- Hg₄Mg₄RbCsAs₆ (No. 69): LAK (remark: doubtful: it includes the strain energy of another functional's geometry) E_mix (ref. CsMg₂Hg₂As₃ and RbMg₂Hg₂As₃, both Pmmm) 1.227 meV per atom